{"formula": "LiNi2P2", "sg": "I4/mmm", "xc": "DFT (r2SCAN)", "plasma energy [eV]": 4.5, "root mean square Fermi speed [×10⁶ m/s]": 0.46, "states of both spins at Fermi level [per eV per atom]": 0.48, "electron phonon coupling lambda": 0.38, "transport electron phonon coupling": 0.41, "phonon energy below which half of the transport coupling lies [meV]": 20}
{"formula": "ErNi2P2", "sg": "I4/mmm", "xc": "DFT (r2SCAN)", "plasma energy [eV]": 4.3, "root mean square Fermi speed [×10⁶ m/s]": 0.56, "coupling weighted logarithmic mean phonon energy [meV]": 21, "coupling weighted root mean square phonon energy [meV]": 27, "lambda times mean square phonon energy [meV²]": 200, "phonon energy below which half of lambda lies [meV]": 18}
{"formula": "Sb2Sc3Te", "sg": "Immm", "xc": "DFT (r2SCAN)", "plasma energy [eV]": 3.7, "root mean square Fermi speed [×10⁶ m/s]": 0.59, "states of both spins at Fermi level [per eV per atom]": 0.37, "electron phonon coupling lambda": 0.20, "transport electron phonon coupling": 0.25, "phonon energy below which half of the transport coupling lies [meV]": 21}
{"formula": "PdSr", "sg": "Cmcm", "xc": "DFT (r2SCAN)", "plasma energy (a) [eV]": 1.8, "plasma energy (b) [eV]": 1.9, "plasma energy (c) [eV]": 2.1}
{"formula": "Mg12Sr", "sg": "I4/mmm", "xc": "DFT (r2SCAN)", "plasma energy [eV]": 4.4, "root mean square Fermi speed [×10⁶ m/s]": 0.71, "coupling weighted logarithmic mean phonon energy [meV]": 18, "coupling weighted root mean square phonon energy [meV]": 21, "lambda times mean square phonon energy [meV²]": 100, "phonon energy below which half of lambda lies [meV]": 19}
{"formula": "DyInPd", "sg": "P-62m", "xc": "DFT (r2SCAN)", "plasma energy [eV]": 3.8, "root mean square Fermi speed [×10⁶ m/s]": 0.35, "coupling weighted logarithmic mean phonon energy [meV]": 9.5, "coupling weighted root mean square phonon energy [meV]": 11, "lambda times mean square phonon energy [meV²]": 100, "phonon energy below which half of lambda lies [meV]": 10}
{"formula": "Sn5Y2", "sg": "Pmmn", "xc": "DFT (r2SCAN)", "plasma energy (a) [eV]": 5.6, "plasma energy (b) [eV]": 5.0, "plasma energy (c) [eV]": 2.5}
{"formula": "CuGa4PdY2", "sg": "Amm2", "xc": "DFT (r2SCAN)", "plasma energy (a) [eV]": 2.7, "plasma energy (b) [eV]": 3.6, "plasma energy (c) [eV]": 3.6}
{"formula": "Cu4Ge2Hf3", "sg": "P-62m", "xc": "PBEsol+SOC", "plasma energy (a) [eV]": 2.3, "plasma energy (c) [eV]": 2.2}
{"formula": "EuNaS2", "sg": "R-3m", "xc": "DFT (PBEsol)", "plasma energy (carriers by spin, majority) [eV]": 1.9, "states at Fermi level (carriers by spin, majority) [per eV per atom]": 1.19, "electron phonon coupling lambda (carriers by spin, majority)": 0.19, "transport electron phonon coupling (carriers by spin, majority)": 0.21}
{"formula": "Ba4RhAuZn2", "sg": "P-6m2", "xc": "PBEsol+SOC", "plasma energy [eV]": 1.8, "root mean square Fermi speed [×10⁶ m/s]": 0.34, "coupling weighted logarithmic mean phonon energy [meV]": 7.3, "coupling weighted root mean square phonon energy [meV]": 9.8, "lambda times mean square phonon energy [meV²]": 16, "phonon energy below which half of lambda lies [meV]": 7.7}
{"formula": "anti-CdI2-type disilver monofluoride", "xc": "DFT (r2SCAN)", "plasma energy (a) [eV]": 5.6, "plasma energy (c) [eV]": 2.3}